When an intermediate of the gas-phase ligand exchange HfF4 + Al(C2H5)3 → Hf(C2H5)F3 + Al(C2H5)2F (singlet, with both the old and the new bonds) is calculated with ωB97X-D3(BJ), the Hf-F distance (bond that the reaction breaks) is 2.18 Å, the Hf-F Mayer bond order (bond that the reaction breaks) is 0.39, the Al-C distance (bond that the reaction breaks) is 2.03 Å, the Al-C Mayer bond order (bond that the reaction breaks) is 0.72, the Hf-C distance (bond that the reaction forms) is 2.58 Å and the Hf-C Mayer bond order (bond that the reaction forms) is 0.36.
We ran ωB97X-D3(BJ) on gaseous HfF2(NMe2) (name: (dimethylamido)difluorohafnium) and found that its Hf-F distance (center to ligand) is 1.926 Å, its Hf-N distance is 2.006 Å, its F-Hf-F angle is 127 degrees and its F-Hf-N angle is 117 degrees.
We ran ωB97X-D3(BJ) on the gas-phase ligand exchange HfF4 + AlI3 → HfF3I + AlFI2 and found that its Hf-F distance (reacting bond in the first reactant) is 1.90 Å, its Hf-F Mayer bond order (reacting bond in the first reactant) is 0.98, its Hirshfeld charge on the Hf in the first reactant is 1.07 e, its Al-I distance (reacting bond in the second reactant) is 2.43 Å, its Al-I Mayer bond order (reacting bond in the second reactant) is 1.29 and its Hirshfeld charge on the Al in the second reactant is 0.35 e.
When gaseous HfF3(OH) (name: trifluoro(hydroxo)hafnium) is calculated with ωB97X-D3(BJ), the Hf-F distance (center to ligand) is 1.913 Å, the Hf-O distance is 1.907 Å, the F-Hf-F angle is 109 degrees and the F-Hf-O angle is 110 degrees.
We ran ωB97X-D3(BJ) on the abstraction saddle point of the gas-phase reaction HfF$_4$ + SiH$_3$ → HfF$_3$ + SiH$_3$F (on the doublet potential energy surface) and found that its Hf-F distance (breaking bond) is 2.15 Å, its Hf-F Mayer bond order (breaking bond) is 0.41, its Si-F distance (forming bond) is 1.84 Å and its Si-F Mayer bond order (forming bond) is 0.57.